Computed values

reaction in water in which H2O2 oxidizes the Si–H bond of Si(SiH3)3–H (a molecular model of silicon), c(etchant) = 1 mol dm⁻³, one-step oxidation, no extra explicit water molecules | ωB97M-V/SMD//B3LYP-D4 (remark: this method missed its lab check; a closed shell was kept, though an open one is lower; probably too high, as this functional overestimates saddles with a long O-O bond) | electronic energy of the transition state relative to the separated reactants (Si-O forms, H-O forms, Si-H breaks, O-O breaks and H transfer) 162.0 kJ/mol
HfZrO4 [Cmmm], Pt_{Zr} defect, chemical potentials referenced to the elemental phases | hybrid DFT (HSE06) (remark: a hybrid suits this metal reservoir poorly; not checked against measurements) | formation energy for E_F in the middle of the band gap 9.61 eV | most stable charge state with the Fermi level at midgap 0.00 e | formation energy in the +2 charge state with the Fermi level at the valence band maximum 8.51 eV | formation energy in the +1 charge state with the Fermi level at the valence band maximum 8.78 eV | formation energy in the 0 charge state with the Fermi level at the valence band maximum 9.61 eV | formation energy in the -1 charge state with the Fermi level at the valence band maximum 12.96 eV
alpha-quartz SiO2 [P3221], Al on Si's site next to interstitial Li, charge +1, spin 1/2, about C1 symmetry, nucleus: Si with 4 O at 1.60 to 1.64 Å, 3.85 Å from the atom with the most spin | PBEsol on HSE06 geometries (remark: HSE06, which gave the structure, may spread the hole too far) | net unpaired spin inside the atomic Voronoi polyhedron -0.001 electrons
monoclinic HfO2 [P21/c], Ti on Hf's site next to interstitial Li, charge -1, spin 1, about C1 symmetry, nucleus: Ti with 7 O at 2.09 to 2.38 Å and 1 Li at 2.31 Å, part of the defect and with the most spin | PBEsol on HSE06 geometries | net unpaired spin inside the atomic Voronoi polyhedron 1.367 electrons
gas-phase dissociative ionization e⁻ + AsMe2(NEt2) → AsMe2 + NEt2⁺ (rearranged) + 2 e⁻ | r²SCAN-D4//ωB97X-D3(BJ) (remark: not checked against measurements) | minimum energy thermochemically required for the reaction at 0 K 7.35 eV
monoclinic ZrO2 [P21/c], Cl on O's site next to Mg on Zr's site, in its lowest form at each charge | DFT (r2SCAN) (remark: not checked against measurements) | minimum principal component of the elastic dipole tensor, charge state -1, Fermi level at the valence band maximum (positive for expansion) 0.0 eV | P_2 (principal elastic dipole components ordered P_1 ≤ P_2 ≤ P_3, positive = expansive), q = -1, E_F = E_VBM 12.2 eV | elastic dipole tensor, max. principal value (q = -1, E_F at VBM, > 0 for expansion) 15.8 eV
O vacancy with 2 H atoms added near the interface between orthorhombic Hf0.5Zr0.5O2(100) and amorphous SiO2, depth in a-SiO2 = 0.6 Å, relative to interface 1 | hybrid DFT (HSE06) (remark: one site in one model; a metastable level; this method missed its lab check) | E_t − E_V (+2/+1, o-Hf0.5Zr0.5O2) 4.78 eV | E_t − E_V (+1/0, o-Hf0.5Zr0.5O2) 3.11 eV
initially bare Mo(100), after adsorbing 1.3 H per nm², 0.79 nm² cell | r²SCAN+rVV10 (remark: r2SCAN+rVV10's magnetism here may be an artefact) | pre-modification mean Bader charge of surface Mo that becomes bonded to 1 added H -0.10 e | mean net atomic charge (Bader) after modification, surface Mo with 1 added H neighbours 0.16 e | average backbond length to Mo before the modification for surface Mo bound to 1 of the added H (intact backbonds only) 2.713 Å | mean bond distance from surface Mo carrying 1 added H to its back-bonded Mo neighbors, intact bonds, after modification 2.816 Å
hydroxyl-terminated beta-Ga2O3 (010) surface carrying 5.8 OH/nm² at terminal sites and 5.8 OH/nm² at bridging sites, N atom (in C9H17N2Zr; bonded to 2 C and Zr) of the adsorbed product of the step O-H* + ZrCp(NMe2)3 → O-Zr(C5H5)(NMe2)2* + HNMe2, adsorbed at a surface density of 0.73 × 10¹⁴ per cm² | r²SCAN ΔSCF on r²SCAN+rVV10 geometries (remark: its lab check passed, but had no case like this; the product may have lower forms) | N 1s binding energy (referenced to the vacuum level of the adsorbate-free surface, calibrated to one measured line) 402.46 eV
HI on CH3/Ru(0001) at a precoverage of 6.9 CH3/nm², in-plane cell area 1.02 nm² | rev-vdW-DF2 | net Bader charge of the adsorbate -0.01 e | work function shift upon adsorption 0.14 eV | highest unscaled harmonic adsorbate frequency ω_max 2122 cm-1
interstitially incorporated Sn in amorphous Si4O5N2, most stable site in each amorphous cell, cell-averaged | r²SCAN+rVV10 on r²SCAN geometries (remark: not checked against measurements; a learned potential made the glass; charge or spin leaves the guest in some cells) | charge-state transition level (+2/+1) referenced to the VBM 1.63 eV | charge-state transition level (+1/0) referenced to the VBM 2.12 eV
amorphous oxide with a metal composition of In:Ga:Zn = 2:1:3, Ga atom (bonded to 4 O; 3.82 Å from the defect) at an O vacancy (charge 0; the missing O was bonded to 3 In and 1 Zn; nearest metals Zn at 1.9 Å, In at 1.9 Å, In at 2.1 Å, In at 2.3 Å and Ga at 3.3 Å) | DFT (r2SCAN) (remark: such values missed their lab check; a learned potential made the glass) | ⁷¹Ga C_Q -13.3 MHz | η_Q 0.73